Computed values

- tetragonal NiCo2GeSi2 (P4mm, tetragonal): HISS volume 11 Å³ per atom
- orthorhombic LiMgTlO3 (Imm2, orthorhombic): ωB97X theoretical band gap 6.7 eV